- hexagonal GeIr3LaSi (space group P6/mmm, #191): PW91 (remark: doubtful: it includes the strain energy of another functional's geometry) energy relative to the ordered P-6m2 structure -11.52 meV per atom
- orthorhombic CuNi (space group Pmmn, #59): MEAM (force field) energy relative to the ordered P-6m2 structure -1.782 meV per atom
- HfNbN2 (space group Ama2): PW91 (remark: doubtful: it includes the strain energy of another functional's geometry) energy relative to the ordered P-6m2 structure -18.15 meV per atom
- orthorhombic AgRu (space group Pmmn, #59): PW91 (remark: doubtful: it includes the strain energy of another functional's geometry) energy relative to the ordered P-6m2 structure -98.28 meV per atom
- FeCo3 (space group P-3m1), P-3m1 order with 25% unlike pairs: LDA (remark: doubtful: it includes the strain energy of another functional's geometry) energy relative to the ordered P-6m2 structure -0.110 meV per atom
- trigonal Bi3Ni4Sb (space group P-3m1, #164), ordered, space group P-3m1, 50% unlike pairs: r2SCAN (remark: doubtful: it includes the strain energy of another functional's geometry) energy relative to the ordered P-6m2 structure 0.214 meV per atom
- orthorhombic HfN2Zr (space group Fdd2, #43): LAK (remark: doubtful: it includes the strain energy of another functional's geometry) energy relative to the ordered P-6m2 structure 1.530 meV per atom
- trigonal Ga2SSe (space group P-3m1, #164), ordered, space group P-3m1, 0% unlike pairs: PBE+D3(BJ) energy relative to the ordered P-6m2 structure -0.197 meV per atom
- MoSSe (space group P-3m1): MACE-MPA-0+D3(BJ) (machine-learned potential) energy relative to the ordered P-6m2 structure 7.638 meV per atom
- trigonal SSeW (space group P-3m1, #164): LDA (remark: doubtful: it includes the strain energy of another functional's geometry) energy relative to the ordered P-6m2 structure -2.248 meV per atom
- trigonal CN3Nb4 (space group P-3m1, #164): PET-OMat-S (machine-learned potential) energy relative to the ordered P-6m2 structure -69.86 meV per atom
- trigonal AlCMnV (space group P3m1, #156), ordered, space group P3m1, 33% unlike pairs: PBEsol (remark: doubtful: it includes the strain energy of another functional's geometry) energy relative to the ordered P-6m2 structure 3.501 meV per atom
- MoSeTe (space group P3m1), P3m1 order with 14% unlike pairs: PBE0 (remark: doubtful: it includes the strain energy of another functional's geometry) energy relative to the ordered P-6m2 structure -3.476 meV per atom
- ScTaInC (space group P3m1), P3m1 order with 33% unlike pairs: LDA (remark: doubtful: it includes the strain energy of another functional's geometry) energy relative to the ordered P-6m2 structure -2.966 meV per atom
- orthorhombic AlHf (space group Pmma, #51): MACE-MPA-0 (machine-learned potential) energy relative to the ordered P-6m2 structure -108.3 meV per atom
- trigonal CdSe4Y2 (space group P3m1, #156), ordered, space group P3m1, 50% unlike pairs: PBEsol energy relative to the ordered P-6m2 structure 59.96 meV per atom
- trigonal Mo2N3W (space group P-3m1, #164): PBE (remark: doubtful: it includes the strain energy of another functional's geometry) energy relative to the ordered P-6m2 structure -2.091 meV per atom
- hexagonal GeHfO4 (space group P63mc, #186), ordered, space group P3m1, 100% unlike pairs: SevenNet-0 (machine-learned potential) energy relative to the ordered P-6m2 structure -20.88 meV per atom
- orthorhombic HfN2V (space group Ama2, #40): vdW-DF2 (remark: doubtful: it includes the strain energy of another functional's geometry) energy relative to the ordered P-6m2 structure -75.13 meV per atom